Calculated properties

LiIrGa2 in Fm-3m by r2SCAN+SOC (remark: not checked against measurements) -> ballistic-limit conductance per cross-sectional area, current crossing the (001) plane 0.859 ×10¹⁵ S/m², ballistic-limit conductance per cross-sectional area, current crossing the (110) plane 0.857 ×10¹⁵ S/m², ballistic-limit conductance per cross-sectional area, current crossing the (111) plane 0.869 ×10¹⁵ S/m², ballistic conductance per area, mean over all planes 0.863 ×10¹⁵ S/m²
Zr3O in #182, r²SCAN geometry by LAK -> ballistic-limit conductance per cross-sectional area, current crossing the (0001) plane 0.468 ×10¹⁵ S/m², ballistic-limit conductance per cross-sectional area, current crossing the (10-10) plane 0.223 ×10¹⁵ S/m², ballistic-limit conductance per cross-sectional area, current crossing the (11-20) plane 0.225 ×10¹⁵ S/m², ballistic-limit conductance per cross-sectional area, current crossing the (10-11) plane 0.387 ×10¹⁵ S/m²
SrPtIn4 in #63, after r2SCAN structural relaxation, unit cell with a < c < b by HSE06 -> ballistic-limit conductance per cross-sectional area, current crossing the (001) plane 0.405 ×10¹⁵ S/m², ballistic-limit conductance per cross-sectional area, current crossing the (100) plane 0.496 ×10¹⁵ S/m², ballistic-limit conductance per cross-sectional area, current crossing the (010) plane 0.329 ×10¹⁵ S/m², ballistic-limit conductance per cross-sectional area, current crossing the (110) plane 0.487 ×10¹⁵ S/m², ballistic-limit conductance per cross-sectional area, current crossing the (101) plane 0.471 ×10¹⁵ S/m², ballistic-limit conductance per cross-sectional area, current crossing the (011) plane 0.407 ×10¹⁵ S/m²
LuNiGe in #62, r2SCAN-optimized geometry with lattice parameters b < a < c by HSE06 -> ballistic-limit conductance per cross-sectional area, current crossing the (111) plane 0.529 ×10¹⁵ S/m²